First-principles data

* GaAg<sub>2</sub>SrSi (I4mm, No. 107): DFT-r2SCAN lowest optical phonon at the zone centre (negative if imaginary) 65.04 cm⁻¹
* MnFeS3 (P21/m): MACE-MPA-0 (machine-learned potential) lowest optical phonon at the zone centre (negative if imaginary) 103.3 cm⁻¹
* Fe2CoPtB2 (Fmm2): PET-OMat-S (machine-learned potential) lowest optical phonon at the zone centre (negative if imaginary) -89.16 cm⁻¹
* CuNiSrSi (P-6m2, No. 187): PET-OMat-S (machine-learned potential) lowest optical phonon at the zone centre (negative if imaginary) 46.47 cm⁻¹
* Ni<sub>3</sub>Ba (P6<sub>3</sub>/mmc, No. 194): DFT-PBEsol lowest optical phonon at the zone centre (negative if imaginary) 31.43 cm⁻¹
* SnHf<sub>4</sub>C<sub>2</sub>Se (P-6m2, No. 187): DFT-PBEsol lowest optical phonon at the zone centre (negative if imaginary) 63.91 cm⁻¹
* Co<sub>5</sub>Ir<sub>2</sub> (R-3m, No. 166): DFT-PBEsol lowest optical phonon at the zone centre (negative if imaginary) 52.07 cm⁻¹
* Mo<sub>2</sub>WV<sub>2</sub> (R-3m, No. 166): MACE-MPA-0 (machine-learned potential) lowest optical phonon at the zone centre (negative if imaginary) 171.2 cm⁻¹
* Au<sub>3</sub>PdHf<sub>2</sub> (P4mm, No. 99): DFT-PBEsol lowest optical phonon at the zone centre (negative if imaginary) 69.29 cm⁻¹
* TiW2CrN2 (P4mm): DFT-PBEsol lowest optical phonon at the zone centre (negative if imaginary) 115.2 cm⁻¹
* MgVO3 (Cmcm): PET-OMat-S+D3(BJ) (machine-learned potential) lowest optical phonon at the zone centre (negative if imaginary) 76.86 cm⁻¹
* TiSrF<sub>6</sub> (Fm-3m, No. 225): PET-MAD-S 1.6 (machine-learned potential) lowest optical phonon at the zone centre (negative if imaginary) -28.87 cm⁻¹
* Sr3Zn2Sn2 (Immm): DFT-PBEsol lowest optical phonon at the zone centre (negative if imaginary) 44.71 cm⁻¹
* CdMgSeTe (Cc, No. 9): DFT-PBEsol lowest optical phonon at the zone centre (negative if imaginary) 43.85 cm⁻¹
* SnNb<sub>2</sub>Hf (P2<sub>1</sub>/m, No. 11): DFT-PBEsol lowest optical phonon at the zone centre (negative if imaginary) 40.11 cm⁻¹
* Zn<sub>2</sub>IrTa (F-43m, No. 216): PET-MAD-S 1.6+D3(BJ) (machine-learned potential) lowest optical phonon at the zone centre (negative if imaginary) 123.2 cm⁻¹
* Y2Pt2In3 (C2/m): DFT-PBEsol lowest optical phonon at the zone centre (negative if imaginary) 66.46 cm⁻¹
* SnSrRb<sub>2</sub>Te<sub>4</sub> (I-42m, No. 121): SevenNet-0 (machine-learned potential) lowest optical phonon at the zone centre (negative if imaginary) 38.12 cm⁻¹
* AgAuSc (P4/nmm, No. 129): DFT-PBEsol lowest optical phonon at the zone centre (negative if imaginary) 77.91 cm⁻¹
* LaZn5Ga2 (Immm): MACE-MPA-0 (machine-learned potential) lowest optical phonon at the zone centre (negative if imaginary) 20.64 cm⁻¹
* Pb<sub>4</sub>S<sub>2</sub>SeTe (R-3m, No. 166): DFT-PBEsol lowest optical phonon at the zone centre (negative if imaginary) 36.65 cm⁻¹
* RuWV<sub>4</sub> (Cmmm, No. 65): MACE-MPA-0 (machine-learned potential) lowest optical phonon at the zone centre (negative if imaginary) 160.9 cm⁻¹
* SnZnCs<sub>2</sub>Te<sub>4</sub> (I-42m, No. 121): PET-MAD-S 1.6 (machine-learned potential) lowest optical phonon at the zone centre (negative if imaginary) 40.14 cm⁻¹
* Ni<sub>3</sub>Co<sub>2</sub> (R-3m, No. 166): DFT-PBEsol lowest optical phonon at the zone centre (negative if imaginary) 96.38 cm⁻¹
* V5Al3 (I4/mmm): PET-OMAD-S (machine-learned potential) lowest optical phonon at the zone centre (negative if imaginary) 157.2 cm⁻¹
* Rh<sub>3</sub>Mg<sub>2</sub>Ge<sub>2</sub> (R-3m, No. 166): PET-MAD-S 1.6 (machine-learned potential) lowest optical phonon at the zone centre (negative if imaginary) 103.0 cm⁻¹
* La2AsTe (R-3m): DFT-PBEsol lowest optical phonon at the zone centre (negative if imaginary) 101.8 cm⁻¹
* CaMgIn (Pnma): MACE-MPA-0 (machine-learned potential) lowest optical phonon at the zone centre (negative if imaginary) 47.32 cm⁻¹
* Al<sub>5</sub>NiCo<sub>2</sub> (I4mm, No. 107): SevenNet-0 (machine-learned potential) lowest optical phonon at the zone centre (negative if imaginary) -41.23 cm⁻¹
* La2PtPd (R-3m): PET-MAD-S 1.6 (machine-learned potential) lowest optical phonon at the zone centre (negative if imaginary) 70.97 cm⁻¹
* Pb<sub>2</sub>CaTe<sub>3</sub> (Immm, No. 71): SevenNet-0 (machine-learned potential) lowest optical phonon at the zone centre (negative if imaginary) 37.52 cm⁻¹
* ZnNiHf<sub>2</sub>N (P4/nmm, No. 129): DFT-PBEsol lowest optical phonon at the zone centre (negative if imaginary) 74.06 cm⁻¹